First-principles data

KAuCl2 in C2/m / HSE / computed smallest direct gap 5.420 eV